the reaction WO2Cl2* → WO2Cl* + Cl* on Si-terminated tetragonal WSi2(112) precovered with 12.9 O per nm², 1.24 nm² cell | r²SCAN+rVV10//rev-vdW-DF2 (remark: the same calculation in rev-vdW-DF2 missed its lab check on clean surfaces' barriers; the surface itself rearranges; the layer rearranges into a higher form than its reference, and a lower one may exist; may include a further rebuilding of the surface) | reverse reaction barrier with respect to separately adsorbed products: 2.82 eV
trigonal Pt₂Al₃ (space group P-3m1), freestanding nanowire (growth direction [0001], diameter 0.62 nm), 10 atoms per unit cell, composition Al₆Pt₄, T = 300 K, transport along the wire axis | RPBE on rescaled r²SCAN geometries (remark: not checked against measurements; gapped, so only thermal carriers conduct and the value is very unsure) | Sharvin conductance: 0.0799 G₀ | conductance per unit cross-section in the ballistic limit: 0.0197 ×10¹⁵ S/m² | ballistic conductance per unit area relative to bulk: 0.0609 | σ/σ_bulk in the constant relaxation time approximation with τ = τ_bulk: 0.0310
hexagonal tantalum disilicide (TaSi₂) (space group P6₂22), V_Si–O complex | r2SCAN meta-GGA (remark: not checked against measurements) | log10 of the vacancy-to-host-atom ratio at which half of the oxygen is trapped at 100 °C: -23.1 | log10 of the vacancy-to-host-atom ratio at which half of the oxygen is trapped at 400 °C: -13.0 | log10 of the vacancy-to-host-atom ratio at which half of the oxygen is trapped at 800 °C: -8.3
atomic silicon on W(100), 1.2 × 10¹⁴ Si atoms/cm², lowest-energy position | rev-vdW-DF2 | perpendicular height of silicon measured from the outermost atoms of the clean surface: 1.20 Å | shortest Si–W distance: 2.56 Å | atoms-in-molecules (AIM) charge of silicon: -0.49 e
formation of W(OH)Cl₄F from WOCl₄ and HF via gas-phase addition | ωB97X-D3(BJ) | Hirshfeld partial charge on W in the reaction product: 0.69 e
hydroxylated monoclinic HfO2(-111), with 2.3 terminal OH and 2.3 bridging OH per nm², after 4.6 exchanges per nm² of OH for F, one impact of a neutral 25 eV Ar atom, incident along the normal, on a line that passes 1.81 Å from O 0.2 Å below the top and 0.91 Å from O 1.0 Å below the top, slab at 0 K, depths below the host's highest atom, negative above it | r²SCAN molecular dynamics (remark: one trajectory, not a mean) | distance between the projectile and the closest atom at time 1.2 fs: 3.71 Å | distance between the projectile and the closest atom at time 7.1 fs: 3.23 Å | distance between the projectile and the closest atom at time 13 fs: 2.81 Å | distance between the projectile and the closest atom at time 18.9 fs: 2.50 Å | distance between the projectile and the closest atom at time 24.9 fs: 2.11 Å | distance between the projectile and the closest atom at time 32.8 fs: 1.76 Å
Si nitride Si-N bond cleavage by H₂PO₄⁻ (Si(NH₂)F₂-NHSiH₃ cluster, aqueous phase), with 3 extra explicit water molecules and 1 M etchant, via an associative route | PBE0-D3(BJ)/SMD//B3LYP-D4 (remark: this method missed its lab check) | ΔG(separated reactants → adduct IM3) at 25 °C: -16.6 kJ/mol | fourth transition-state free energy with respect to infinitely separated reactants (2 hydrogen transfers, 25 °C): -17.8 kJ/mol | ΔG for forming the fourth intermediate, an adduct, from the isolated reactants at 25 °C: -53.8 kJ/mol | Gibbs free energy of the fifth transition state (Si–N bond cleavage) relative to the separated reactants at 25 °C: -21.5 kJ/mol | product-complex free energy at 25 °C, referenced to the free reactants: -55.9 kJ/mol
fluorinated bixbyite In₂O₃(111) with 3.4 F/nm², ligand transfer F* + GaCl3 → Cl* + GaFCl2, which hands Cl to a top In atom (originally bonded to 3 O and 3 F), cell area 1.78 nm² | r²SCAN+rVV10 | ZPE correction to the transition-state energy (vs. separated reactants): 0.05 eV | reaction ZPE change, ΔZPE_rxn (separated products minus separated reactants): 0.01 eV
amorphous gallium zinc oxide with an atomic Ga:Zn ratio of 2:1, O atom (bonded to 1 Ga and 2 Zn at 1.80 to 1.92 Å), defect-free quenched configuration #6 | HSE06 on r²SCAN geometries (remark: such values missed their lab check; a learned potential made the glass) | ¹⁷O C_Q: 5.91 MHz
SiH₃SiH₂ adsorbed on the Mo(321) surface precovered with 3.6 × 10^14 N(CH₃)₂/cm², A = 1.11 nm² | optB88-vdW//rev-vdW-DF2 (remark: the same calculation in rev-vdW-DF2 missed its lab check on clean surfaces; an adsorbed state may be short-lived; an adsorbate has partly split) | change in adsorbate binding energy from the clean surface (positive = weakened, negative = strengthened): 2.40 eV
w-Al₀.₆₇Sc₀.₃₃N(0001) capacitor (Mo(110) electrodes, shorted, V = 0), 8 cation planes thick, ordered alloy with zigzag chains of the rarer cation, bcc Mo strained to fit the film, single domain, with 1/3 O added for each outermost cation at its top interface, at the bottom electrode | PBEsol on r²SCAN+rVV10 geometries (remark: the same calculation in r2SCAN+rVV10 missed its lab check; an interface reacted; includes any change in the interface's bonding) | ΔφBn on switching P from pointing toward the electrode to pointing away from it: -0.40 eV
bare β-Si3N4(0001), surface Si atom (bonded to 3 N, and to N of the adsorbate; 0.3 Å below the adsorbate-free surface's top heavy atom; one of 2 alike) beside intact adsorbed SiMe2(NMe2)2, coverage 0.67 per nm² | r²SCAN+rVV10 (remark: the surface is metastable, as it has a lower form; at best metastable, as a reacted form is lower) | minimum bond distance r_min(Si–N): 1.63 Å | largest bond length d(Si–N): 1.81 Å | surface–adsorbate Si–N bond length: 1.92 Å